Q: What does DFT-r2SCAN give for LiErS$_{2}$ [R-3m]?
A: The shear modulus is 33 GPa and the Young's modulus is 83 GPa.

Q: What does DFT-r2SCAN give for GdNiAl [P-62m]?
A: The bulk modulus is 94 GPa.

Task: estimate the DFT-r2SCAN result for the Mn$_{3}$Co$_{3}$Ga$_{2}$(112) surface [Pmmm].
Answer: work function 4.54 eV

Q: What does G0W0 with the Bethe-Salpeter equation (from r2SCAN) give for Ba$_{2}$HoTaO$_{6}$ (barium holmium tantalate) [I4/m] (remark: 4f levels left out)?
A: The calculated optical gap by G0W0 and the Bethe-Salpeter equation is 4.92 eV, the energy of the lowest direct exciton by G0W0 and the Bethe-Salpeter equation is 4.95 eV and the calculated binding energy of the exciton that the optical gap counts is 0.69 eV.

Q: What does DFT-r2SCAN give for the Be$_{2}$SnSiAs$_{4}$(116) surface [I-4]?
A: The surface energy is 1.00 J/m².

Task: estimate the DFT-r2SCAN result for Li3PS4 [I-42m].
Answer: lattice thermal conductivity along a at 300 K by the Boltzmann equation in r2SCAN 6.00 W/(m K), lattice thermal conductivity along b at 300 K by the Boltzmann equation in r2SCAN 6.00 W/(m K), lattice thermal conductivity along c at 300 K by the Boltzmann equation in r2SCAN 5.50 W/(m K), free path beyond which half of the heat is carried at 300 K by the Boltzmann equation in r2SCAN 28.1 nm, mean lattice thermal conductivity with one isotope of each element at 300 K by the Boltzmann equation in r2SCAN 5.89 W/(m K) and share of the heat-carrying phonons' scattering that is by four-phonon collisions at 300 K by the Boltzmann equation in r2SCAN 14.8 %

Task: estimate the DFT-HSE06 result for TmRuPO [P4/nmm] (remark: 4f moments left out).
Answer: net magnetic moment 0.00 μB per atom

Q: What does r2SCAN+rVV10 give for Ga$_{4}$SbSe$_{3}$ [I4/mmm]?
A: The net magnetic moment is 0.00 μB per atom.

Task: estimate the DFT-r2SCAN result for Hf$_{3}$C$_{2}$N [Immm].
Answer: density 13.01 g/cm³, energy above competing phases -7 meV/atom, cohesive energy 7.95 eV/atom and states at Fermi level 0.17 per eV per atom

Q: What does PBEsol, for the best-conducting or the mean polarisation give for Li$_{2}$PdIn [F-43m] (wavelength: 532, thickness: 10) (remark: above a zero of ε1 at 3.84 eV that is too damped to count)?
A: The energy of the lowest plasmon for the best-conducting or the mean polarisation is 6.62 eV.

Task: estimate the DFT-r2SCAN result for NbMoS4 [P-6m2].
Answer: least plasma energy over polarisations 1.07 eV, ratio of the second-greatest to the greatest of the three principal plasma energies 1, share of sunlight that a flat surface absorbs 66 %, transmittance of daylight through a film 10 nm thick 44 %, plasmonic quality −ε1/ε2 at 633 nm 0.00 and reflectance at 633 nm 33 %

Task: estimate the r2SCAN+rVV10 result for Sr2NbMoO6 [C2/m].
Answer: calculated least direct gap 0.90 eV

Task: estimate the DFT-r2SCAN result for Mg$_{4}$Pd$_{3}$Cu [R-3m].
Answer: density 6.37 g/cm³, energy above competing phases 20 meV/atom, cohesive energy 3.43 eV/atom and states at Fermi level 0.33 per eV per atom

Task: estimate the r2SCAN+rVV10 result for the In$_{4}$SbS$_{8}$(111) surface [F-43m].
Answer: surface energy 0.44 J/m²

Task: estimate the LDA against the same mixture relaxed again result for Sr2Rh12Si7 [P-6] (compare: mixture).
Answer: energy in LDA above the mixture of its competing phases -3 meV per atom

Task: estimate the DFT-r2SCAN result for MnIr$_{8}$ [I4/mmm].
Answer: lowest plasma frequency of any direction 5.55 eV, highest plasma frequency of any direction 5.75 eV, plasma frequency along a 5.55 eV, plasma frequency along b 5.55 eV, plasma frequency along c 5.75 eV and root-mean-square Fermi velocity 4.71 10⁵ m/s